DFT results

crystal & space group & functional & remark & enthalpy of mixing ΔH_mix from the F-43m end members HfCu₄Zn and HfMn₄Zn [meV per atom] \\
\hline
HfMn₂Cu₂Zn & Imm2 & PBEsol & doubtful: the cell and its end members may not have kept one structure & 125.7 \\
HfMn₃CuZn & R3m & LAK & doubtful: it includes the strain energy of another functional's geometry & 55.01 \\
HfMnCu₃Zn & R3m & LAK & not the ground state; doubtful: it includes the strain energy of another functional's geometry & -73.35 \\